First-principles data

[MACE-MPA-0 (machine-learned potential)] Sn4MgSe2Te3 (R3m): min. optical phonon freq. at Γ (imag. as negative) = 31.52 cm⁻¹
[SevenNet-l3i5 (machine-learned potential)] MnFe2Ga (Fm-3m), keeping the MnFe2Si lattice: min. optical phonon freq. at Γ (imag. as negative) = 114.2 cm⁻¹
[DFT (PBEsol)] Na2AgNbO4 (I-42m): min. optical phonon freq. at Γ (imag. as negative) = 46.04 cm⁻¹, average high-frequency dielectric constant = 3.446, long-wavelength index of refraction (isotropic average) = 1.856, Δn (ne − no) = -0.243
[r2SCAN meta-GGA] In3GaAlN5 (R3m): min. optical phonon freq. at Γ (imag. as negative) = 58.56 cm⁻¹
[PET-MAD-S 1.6 (machine-learned potential)] Hg3Zn2Se5 (R3m): min. optical phonon freq. at Γ (imag. as negative) = 18.73 cm⁻¹, average lattice thermal conductivity at room temperature = 0.671 W/mK, κL (⊥ c, 300 K) = 0.827 W/mK, c-axis lattice thermal conductivity at room temperature = 0.360 W/mK, average lattice thermal conductivity of the isotopically pure crystal at room temperature = 0.679 W/mK
[PET-OMat-S (machine-learned potential)] YScO2 (R-3m): min. optical phonon freq. at Γ (imag. as negative) = 170.8 cm⁻¹
[PET-OMat-S (machine-learned potential)] CsMg2Cd2P3 (P4mm): min. optical phonon freq. at Γ (imag. as negative) = 33.87 cm⁻¹, average lattice thermal conductivity at room temperature = 1.222 W/mK, κL (⊥ c, 300 K) = 1.682 W/mK, c-axis lattice thermal conductivity at room temperature = 0.301 W/mK, average lattice thermal conductivity of the isotopically pure crystal at room temperature = 1.236 W/mK
[EAM (force field)] TiTaW2 (Pmmm): min. optical phonon freq. at Γ (imag. as negative) = 96.70 cm⁻¹
[HSE06+D3(BJ)] TaSe2 (R-3m), under uniaxial strain of -0.75% in the [11-20] direction: min. optical phonon freq. at Γ (imag. as negative) = 161.0 cm⁻¹
[SevenNet-l3i5 (machine-learned potential)] Mg2SnSiAs4 (I-4): min. optical phonon freq. at Γ (imag. as negative) = 60.60 cm⁻¹
[DFT (PBEsol)] InHCl (Immm): min. optical phonon freq. at Γ (imag. as negative) = -150.8 cm⁻¹, average high-frequency dielectric constant = 3.547, long-wavelength index of refraction (isotropic average) = 1.883
[HSE12s] W2Al (I4/mcm): min. optical phonon freq. at Γ (imag. as negative) = 100.8 cm⁻¹
[PET-OMat-S (machine-learned potential)] ZnTl2 (I4/mcm), on the lattice of ZnIn2: min. optical phonon freq. at Γ (imag. as negative) = 39.38 cm⁻¹
[r²SCAN+D3(BJ)] Hf4ZrS9Te (P3m1): min. optical phonon freq. at Γ (imag. as negative) = 12.63 cm⁻¹
[MACE-MPA-0 (machine-learned potential)] CsAgCdO2 (C2/m), on the lattice of CsNaCdO2: min. optical phonon freq. at Γ (imag. as negative) = 27.79 cm⁻¹
[rev-vdW-DF2] LiScNiSi (F-43m), +2.4% biaxial strain in (001), no Poisson relaxation: min. optical phonon freq. at Γ (imag. as negative) = 186.7 cm⁻¹
[r2SCAN meta-GGA] anhydrite (CaSO4): min. optical phonon freq. at Γ (imag. as negative) = 60.64 cm⁻¹
[DFT (PBEsol)] Ca2CuN2 (C2/m): min. optical phonon freq. at Γ (imag. as negative) = 116.3 cm⁻¹
[r2SCAN meta-GGA] KInCl3 (R3), +0.5% equibiaxial strain in (0001): min. optical phonon freq. at Γ (imag. as negative) = 50.51 cm⁻¹, average high-frequency dielectric constant = 3.111, long-wavelength index of refraction (isotropic average) = 1.764
[r2SCAN meta-GGA] A15 Ti3Ir (Pm-3n), +1.2% equibiaxial strain in (001): min. optical phonon freq. at Γ (imag. as negative) = 96.41 cm⁻¹
[PET-MAD-S 1.6 (machine-learned potential)] Zr5Ag (P4/mmm): min. optical phonon freq. at Γ (imag. as negative) = 70.43 cm⁻¹
[r2SCAN meta-GGA] CuAu (Pmma): min. optical phonon freq. at Γ (imag. as negative) = 49.27 cm⁻¹
[HSE06 hybrid DFT] RbNaZnS2 (C2/c): min. optical phonon freq. at Γ (imag. as negative) = 42.84 cm⁻¹
[MACE-MPA-0 (machine-learned potential)] W7Ge (Pm-3): min. optical phonon freq. at Γ (imag. as negative) = 75.81 cm⁻¹